## Sn2Au6Nb5Mg2Li5 (P4/mmm, #123)
a learned potential, harmonic, on a structure that the potential relaxed and DFT didn't results
lowest optical phonon at Γ (negative if imaginary) by a learned potential: 21 cm⁻¹
highest phonon at Γ without the LO shift by a learned potential: 426 cm⁻¹
lowest phonon among the waves that double the cell (negative if imaginary) by a learned potential: -28 cm⁻¹
most imaginary phonon (negative, or 0 if there is none) by a learned potential: -28 cm⁻¹
top of the phonon spectrum by a learned potential: 428 cm⁻¹

## LaAg2Hg9 (I41/amd), element: La
a learned potential, harmonic, on a structure that the potential relaxed and DFT didn't results
lowest optical phonon at Γ (negative if imaginary) by a learned potential: -20 cm⁻¹
highest phonon at Γ without the LO shift by a learned potential: 154 cm⁻¹
lowest phonon among the waves that double the cell (negative if imaginary) by a learned potential: -12 cm⁻¹
most imaginary phonon (negative, or 0 if there is none) by a learned potential: -20 cm⁻¹
top of the phonon spectrum by a learned potential: 156 cm⁻¹

## VMnNaO4 (R-3, #148)
a learned potential, harmonic, on a structure that the potential relaxed and DFT didn't results
lowest optical phonon at Γ (negative if imaginary) by a learned potential: 87 cm⁻¹
highest phonon at Γ without the LO shift by a learned potential: 982 cm⁻¹
lowest phonon among the waves that double the cell (negative if imaginary) by a learned potential: 33 cm⁻¹
most imaginary phonon (negative, or 0 if there is none) by a learned potential: 0 cm⁻¹
top of the phonon spectrum by a learned potential: 985 cm⁻¹
mean phonon frequency by a learned potential: 345 cm⁻¹

## InBeCdAgTe4 (I-4, #82)
a learned potential, harmonic, on a structure that the potential relaxed and DFT didn't results
lowest optical phonon at Γ (negative if imaginary) by a learned potential: 39 cm⁻¹
highest phonon at Γ without the LO shift by a learned potential: 439 cm⁻¹
lowest phonon among the waves that double the cell (negative if imaginary) by a learned potential: 32 cm⁻¹
most imaginary phonon (negative, or 0 if there is none) by a learned potential: 0 cm⁻¹
top of the phonon spectrum by a learned potential: 448 cm⁻¹
mean phonon frequency by a learned potential: 148 cm⁻¹